Computed values

| crystal | symmetry | system | functional | remark | result |
|---|---|---|---|---|---|
| BiAsSe2Te | P2_1/m | pressure: 3 GPa | optB88-vdW | - | calculated energy gap 0.15 eV |
| WV2C2 | R-3m | - | r2SCAN | - | lowest zone-center optical phonon frequency (negative if imaginary) 159.7 cm^-1 |
| MgMoO4 (magnesium molybdate) | Cmcm | - | r2SCAN | - | lattice parameter along the a axis 5.738 Å; cell length b 8.608 Å; lattice parameter c 6.328 Å; ρ_calc 3.916 g/cm^3; average nearest-neighbor distance 1.813 Å |
| ordered WNbSi3.5Ge0.5 | I4mm | - | PET-MAD-S 1.6 (machine-learned potential) | - | average volume per atom 14.1 A^3/atom |
| ordered Si0.25Ge0.75 | R3m | ε_biax = -1.5% in the (0001) plane | PBEsol | - | strain energy 5.798 meV atom⁻¹; mean biaxial stress (tension positive) -2.888 GPa |
| ordered Ta0.5Nb0.5SbO5 | Amm2 | - | r2SCAN | - | ρ_calc 4.774 g/cm^3; average nearest-neighbor distance 1.875 Å; lattice parameter along the a axis 7.095 Å; cell length b 7.030 Å; lattice parameter c 9.446 Å; Sb-site bond length averaged over the 5 nearest neighbours 1.921 Å |
| ordered Mg0.5Hg0.5SnAs1.5P0.5 | P1 | ε_biax = +2.25% in the (001) plane | PET-OMat-S (machine-learned potential) | - | average volume per atom 28.9 A^3/atom |
| Na2TlInBr4 | P2/m | uniaxial strain ∥ [100]: +3% | HSE06 | without LO-TO splitting | highest phonon wavenumber at q = 0 (without LO–TO splitting) 140 cm^-1 |